We ran DFT-r2SCAN on the gadolinium cobalt germanide Gd2CoGe2 (C2/m) and found that its volume is 20 Å^3/atom.